Calculated properties

Compound  Space group  Case  Theory  Result
LaCoPtSi2  P4/nmm  NSP calculation  r²SCAN  volume per atom 17.2 Å3/atom
Pd8Ge  I4/mmm  -  PET-MAD-S 1.6 (machine-learned potential)  VRH shear modulus G 28.89 GPa; Young's modulus (Voigt–Reuss–Hill average) 81.82 GPa; stiffness matrix element C11 233.2 GPa; stiffness matrix element C12 105.4 GPa; stiffness matrix element C13 152.2 GPa; stiffness matrix element C33 180.1 GPa